Simulation summary

| compound | space group | case | method | remark | electronic DOS in a window of about ±0.4 eV centered on the Fermi energy [states/eV per atom] |
|---|---|---|---|---|---|
| Cu$_{10}$RhIn | Cm, #8 | - | optPBE-vdW | - | 0.354 |
| V$_2$UO$_6$ | P$\bar{3}$1m, #162 | Nb on the vanadium site (Nb$_\text{V}$), x_Nb = 25% | PBEsol+SOC | doubtful | 0.650 |